Compound; System; Theory; Remark; Most-stable-site segregation energy, bulk CoSi2 same-site reference, negative when bound [eV]
S_Co substitution at the Σ11 (113)[1-10] STGB in CaF2-type CoSi2; 1.07 solute atoms per nm²; PBEsol; not checked against measurements; -0.74